First-principles data

| formula | symmetry | case | theory | remark | result |
|---|---|---|---|---|---|
| As2Li2MgZn | I-42d | H interstitial | r2SCAN, against HSE06's band edges | - | donor energy level below the bottom of the conduction band 0.82 eV; acceptor ionisation energy (EA − EV) 0.95 eV; energy separation between the deepest defect level and the nearest band edge 0.82 eV; formation energy of interstitial H⁺ with the Fermi level at the valence band maximum 1.06 eV |
| COZr2 | R-3m | (10-14) face | DFT-r2SCAN | on (10−14), N next to Zr, H to C | r2SCAN energy of NH3 fragments coadsorbed on neighboring sites -1.30 eV |